Simulation summary

diamond cubic Si [Fd-3m], C on Si's site next to Zn on Si's site, charge -1, spin 1/2, about Cs symmetry, nucleus: Si with 4 Si at 2.35 to 2.36 Å, 3.88 Å from the atom with the most spin, mean of 2 alike; DD-PBE0 on HSE06 geometries; atomic spin population (Voronoi partitioning) 0.018 electrons
3C-SiC [F-43m], O on C's site next to a vacancy of Si, 3C polytype, charge 0, spin 1, about C3v symmetry, nucleus: Si with 4 C at 1.83 to 1.91 Å, 1.83 Å from the atom with the most spin, mean of 3 alike; HSE06; atomic spin population (Voronoi partitioning) 0.003 electrons; local s-channel spin population (PAW-sphere projection) -0.003 electrons; site-projected net spin of p character (PAW sphere) -0.006 electrons; atomic d spin population ρd (PAW sphere) 0.007 electrons
polar orthorhombic hafnia [Pca21], F incorporated on the O sublattice (FO), charge 0, spin 1/2, on the O site with 3 Hf at a mean 2.10 Å, about C1 symmetry, nucleus: F with 3 Hf at 2.19 to 2.28 Å and 1 O at 2.49 Å, part of the defect, 2.19 Å from the atom with the most spin; r²SCAN on HSE06 geometries (remark: this charge is never the stable one; the electron may be partly the host's own); atomic spin population (Voronoi partitioning) 0.008 electrons
beta-silicon nitride, C–B defect pair (CN–BSi), charge +1, spin 1/2, on the N site with 3 Si at a mean 1.73 Å, about C1 symmetry, nucleus: Si with 3 N at 1.71 to 1.73 Å and 1 C at 1.88 Å, 1.88 Å from the atom with the most spin; DD-PBE0 on HSE06 geometries; atomic spin population (Voronoi partitioning) 0.005 electrons